## Ga2ScAlO6 (R3), R3 order with 88% unlike pairs
DFT-LDA results
remark: doubtful: it includes the strain energy of another functional's geometry
E − E(R3 order, 75% unlike pairs): 5.111 meV per atom

## In2GaAlS6 (R3), R3 order with 12% unlike pairs
HSE06+D3(BJ)-ATM results
remark: doubtful: it includes the strain energy of another functional's geometry
E − E(R3 order, 75% unlike pairs): -0.198 meV per atom